Calculated properties

According to v2-sregTM, a free-standing 2D crystal of iron gallium sulfide (Fe2Ga2S5) (space group P-3m1, trigonal) (1L nanosheet) (remark: not the ground state) has an E_vac − E_CBM of 4.32 eV.
At the DFT-LDA level, the (0 1 0) face of potassium palladium sulfide (K2PdS2) (space group Cmc21, orthorhombic) (22.9-Å-thick slab) shows an E_vac − E_CBM of 3.19 eV.
At the r²SCAN level, the (11-20) face of magnesium lead sulfide (Mg2PbS3) (space group P-3m1, trigonal) (5.7-Å-thick slab) shows an E_vac − E_CBM of 4.05 eV.
At the r²SCAN level, Mg3BN3(0001) (space group P63/m, hexagonal) (4.5-Å-thick slab) shows an E_vac − E_CBM of 2.61 eV.
At the GGA-PBEsol level, the (11-20) surface of Sn5STe4 (space group R-3m) (8.8 Å film) shows an E_vac − E_CBM of 3.97 eV.
At the HSE level, the (110) surface of MgCdTe2 (space group Pmc21) (15.8 Å film) shows an E_vac − E_CBM of 3.53 eV.
At the HSE level, the (010) surface of Sn3GeSi2 (space group Cm) (6.4 Å film, hydrogen-capped) shows an E_vac − E_CBM of 3.10 eV.
At the r²SCAN level, In3Ga2P4Sb(0 1 0) (space group Cm, monoclinic) (6.2-Å-thick slab) shows an E_vac − E_CBM of 4.59 eV.
At the r²SCAN level, the (11-20) face of Cs-Rb-Hg-Bi compound Cs2Rb2HgBi2 (space group R-3m, rhombohedral) (15.9-Å-thick slab) shows an E_vac − E_CBM of 2.19 eV.
According to DFT-LDA, the (001) surface of scheelite-type KTcO4 (space group I41/a) (6.3 Å film) has an E_vac − E_CBM of 4.17 eV.
According to rVV10, a free-standing 2D crystal of lithium uranium bromide (Li2UBr6) (space group P-31c, trigonal) (2L) (remark: not the ground state) has an E_vac − E_CBM of 5.17 eV.
According to r2SCAN+rVV10, CaMg2AsSb(11-20) (space group P3m1, trigonal) (11.2-Å-thick slab) has an E_vac − E_CBM of 3.20 eV.